DFT results

We ran r2SCAN on hexagonal GaTi2N (P63/mmc, hexagonal) and found that its Allen-Dynes logarithmic average frequency ω_ln calculated with the r2SCAN functional is 28.4 meV and its twice the first moment of the Eliashberg function α²F(ω) in r2SCAN is 411 meV².
We ran r2SCAN on hexagonal Ga2Ba3Ge4 (P-62m, hexagonal) and found that its Allen-Dynes logarithmic average frequency ω_ln calculated with the r2SCAN functional is 11.4 meV, its r2SCAN London penetration depth λ_L in the clean limit is 83 nm, its ξ_clean (r²SCAN) is 584 nm and its twice the first moment of the Eliashberg function α²F(ω) in r2SCAN is 86 meV².
When monoclinic TiZr5N6 (C2/m, monoclinic) is calculated with r2SCAN, the Allen-Dynes logarithmic average frequency ω_ln calculated with the r2SCAN functional is 27.5 meV, the λ_L (clean limit) is 35 nm, the ξ_clean (r²SCAN) is 42 nm, the superconducting gap variation over the Fermi surface (r2SCAN) is 37 % and the twice the first moment of the Eliashberg function α²F(ω) in r2SCAN is 1160 meV².
We ran r2SCAN on cubic NbHf6N8 (Fm-3m, cubic) and found that its Allen-Dynes logarithmic average frequency ω_ln calculated with the r2SCAN functional is 20.6 meV, its r2SCAN London penetration depth λ_L in the clean limit is 55 nm, its ξ_clean (r²SCAN) is 33 nm, its superconducting gap variation over the Fermi surface (r2SCAN) is 26 % and its twice the first moment of the Eliashberg function α²F(ω) in r2SCAN is 1203 meV².
When hexagonal MoScC2 (P63/mmc, hexagonal) is calculated with r2SCAN, the Allen-Dynes logarithmic average frequency ω_ln calculated with the r2SCAN functional is 21.8 meV, the r2SCAN London penetration depth λ_L in the clean limit is 87 nm, the ξ_clean (r²SCAN) is 1 nm, the superconducting gap variation over the Fermi surface (r2SCAN) is 25 %, the twice the first moment of the Eliashberg function α²F(ω) in r2SCAN is 3140 meV² and the thermodynamic critical magnetic field at 0 K is 1538 mT.
When rhombohedral ThNd (R-3m, rhombohedral) is calculated with r2SCAN, the Allen-Dynes logarithmic average frequency ω_ln calculated with the r2SCAN functional is 7.5 meV, the r2SCAN London penetration depth λ_L in the clean limit is 69 nm, the ξ_clean (r²SCAN) is 46 nm, the superconducting gap variation over the Fermi surface (r2SCAN) is 31 % and the twice the first moment of the Eliashberg function α²F(ω) in r2SCAN is 72 meV².
When Hf2Nb2In (P4/nmm) is calculated with r2SCAN, the Allen-Dynes logarithmic average frequency ω_ln calculated with the r2SCAN functional is 11.7 meV, the r2SCAN London penetration depth λ_L in the clean limit is 62 nm, the ξ_clean (r²SCAN) is 31 nm, the superconducting gap variation over the Fermi surface (r2SCAN) is 58 % and the twice the first moment of the Eliashberg function α²F(ω) in r2SCAN is 236 meV².
We ran r2SCAN on monoclinic Nb4Ta2C5N (C2/m, monoclinic) and found that its Allen-Dynes logarithmic average frequency ω_ln calculated with the r2SCAN functional is 22.9 meV, its λ_L (clean limit) is 46 nm, its ξ_clean (r²SCAN) is 41 nm, its superconducting gap variation over the Fermi surface (r2SCAN) is 30 % and its twice the first moment of the Eliashberg function α²F(ω) in r2SCAN is 1146 meV².
When tetragonal MoZrGe4 (P4/mmm, tetragonal) is calculated with r2SCAN, the Allen-Dynes logarithmic average frequency ω_ln calculated with the r2SCAN functional is 14.2 meV, the r2SCAN London penetration depth λ_L in the clean limit is 52 nm, the ξ_clean (r²SCAN) is 386 nm, the superconducting gap variation over the Fermi surface (r2SCAN) is 144 % and the twice the first moment of the Eliashberg function α²F(ω) in r2SCAN is 161 meV².
We ran r2SCAN on cubic SnOsNb (F-43m, cubic) and found that its Allen-Dynes logarithmic average frequency ω_ln calculated with the r2SCAN functional is 13.3 meV, its r2SCAN London penetration depth λ_L in the clean limit is 63 nm, its ξ_clean (r²SCAN) is 17 nm, its superconducting gap variation over the Fermi surface (r2SCAN) is 14 % and its twice the first moment of the Eliashberg function α²F(ω) in r2SCAN is 282 meV².
When SrCa3BiTe3 (Pm-3m) is calculated with r2SCAN, the Allen-Dynes logarithmic average frequency ω_ln calculated with the r2SCAN functional is 7.4 meV and the twice the first moment of the Eliashberg function α²F(ω) in r2SCAN is 48 meV².
When rhombohedral Sn3Pt15Ti2 (R-3m, rhombohedral) is calculated with r2SCAN, the Allen-Dynes logarithmic average frequency ω_ln calculated with the r2SCAN functional is 8.4 meV and the λ_ep⟨(ħω)²⟩ is 26 meV².
We ran r2SCAN on trigonal Be2Nb4C5 (P-3m1, trigonal) and found that its Allen-Dynes logarithmic average frequency ω_ln calculated with the r2SCAN functional is 29.5 meV, its r2SCAN London penetration depth λ_L in the clean limit is 54 nm, its ξ_clean (r²SCAN) is 98 nm, its superconducting gap variation over the Fermi surface (r2SCAN) is 39 %, its twice the first moment of the Eliashberg function α²F(ω) in r2SCAN is 1081 meV² and its thermodynamic critical magnetic field at 0 K is 48 mT.
When hexagonal Be15Pd2Li (P-6m2, hexagonal) is calculated with r2SCAN, the Allen-Dynes logarithmic average frequency ω_ln calculated with the r2SCAN functional is 45.2 meV and the twice the first moment of the Eliashberg function α²F(ω) in r2SCAN is 885 meV².
When trigonal Mo2TiC2 (P-3m1, trigonal) is calculated with r2SCAN, the Allen-Dynes logarithmic average frequency ω_ln calculated with the r2SCAN functional is 31.6 meV, the r2SCAN London penetration depth λ_L in the clean limit is 52 nm, the ξ_clean (r²SCAN) is 488 nm, the superconducting gap variation over the Fermi surface (r2SCAN) is 59 %, the twice the first moment of the Eliashberg function α²F(ω) in r2SCAN is 912 meV² and the thermodynamic critical magnetic field at 0 K is 10 mT.
When trigonal Al2TbGe2 (P-3m1, trigonal) is calculated with r2SCAN, the Allen-Dynes logarithmic average frequency ω_ln calculated with the r2SCAN functional is 14.7 meV and the twice the first moment of the Eliashberg function α²F(ω) in r2SCAN is 138 meV².
We ran r2SCAN on TaNb4C4N (C2/m) and found that its Allen-Dynes logarithmic average frequency ω_ln calculated with the r2SCAN functional is 20.9 meV, its λ_L (clean limit) is 46 nm, its ξ_clean (r²SCAN) is 22 nm, its superconducting gap variation over the Fermi surface (r2SCAN) is 26 % and its twice the first moment of the Eliashberg function α²F(ω) in r2SCAN is 1248 meV².
When AlB2-type tantalum diboride is calculated with r2SCAN, the Allen-Dynes logarithmic average frequency ω_ln calculated with the r2SCAN functional is 19.4 meV, the r2SCAN London penetration depth λ_L in the clean limit is 31 nm, the ξ_clean (r²SCAN) is 39 nm, the superconducting gap variation over the Fermi surface (r2SCAN) is 48 % and the twice the first moment of the Eliashberg function α²F(ω) in r2SCAN is 1675 meV².
We ran r2SCAN on Sc8AsSe7 (Fm-3m) and found that its Allen-Dynes logarithmic average frequency ω_ln calculated with the r2SCAN functional is 15.8 meV, its r2SCAN London penetration depth λ_L in the clean limit is 59 nm, its ξ_clean (r²SCAN) is 229 nm, its superconducting gap variation over the Fermi surface (r2SCAN) is 67 % and its twice the first moment of the Eliashberg function α²F(ω) in r2SCAN is 176 meV².
When trigonal Mo5Nb6Hf (P3m1, trigonal) is calculated with r2SCAN, the Allen-Dynes logarithmic average frequency ω_ln calculated with the r2SCAN functional is 14.9 meV, the r2SCAN London penetration depth λ_L in the clean limit is 41 nm, the ξ_clean (r²SCAN) is 110 nm, the superconducting gap variation over the Fermi surface (r2SCAN) is 37 % and the twice the first moment of the Eliashberg function α²F(ω) in r2SCAN is 248 meV².
When cubic SnPt6Ti (Fm-3m, cubic) is calculated with r2SCAN, the Allen-Dynes logarithmic average frequency ω_ln calculated with the r2SCAN functional is 8.5 meV and the λ_ep⟨(ħω)²⟩ is 22 meV².
When Ti2InC (P63/mmc) is calculated with r2SCAN, the Allen-Dynes logarithmic average frequency ω_ln calculated with the r2SCAN functional is 31.0 meV and the twice the first moment of the Eliashberg function α²F(ω) in r2SCAN is 220 meV².
We ran r2SCAN on orthorhombic Zr2O (Pnnm, orthorhombic) and found that its Allen-Dynes logarithmic average frequency ω_ln calculated with the r2SCAN functional is 23.5 meV and its twice the first moment of the Eliashberg function α²F(ω) in r2SCAN is 257 meV².
We ran r2SCAN on monoclinic MoNb3Ti2C6 (C2/m, monoclinic) and found that its Allen-Dynes logarithmic average frequency ω_ln calculated with the r2SCAN functional is 25.3 meV, its r2SCAN London penetration depth λ_L in the clean limit is 56 nm, its ξ_clean (r²SCAN) is 22 nm, its superconducting gap variation over the Fermi surface (r2SCAN) is 34 %, its twice the first moment of the Eliashberg function α²F(ω) in r2SCAN is 1453 meV² and its thermodynamic critical magnetic field at 0 K is 197 mT.